First-principles data

Formula & Case & Theory & Remark & Si 2p binding energy shift with respect to the average in the interior of defect-free silicon [eV] \\
\hline
model 2 of the SiO2/Si(110) interface & Si atom (bonded to 4 O at 1.59 to 1.84 Å; 0.0 Å from the defect's centre; 3.3 Å into the amorphous SiO2 from the interface) at a Si dangling bond (backed by three O) (charge +1; 3.2 Å into the amorphous SiO2 from the interface) in a stack & HSE06 ΔSCF & atoms' shifts narrowly missed their lab check; one small model of the interface; the frozen core made Si's shifts 12% too large in test molecules; includes this model's interface dipole & 5.54 \\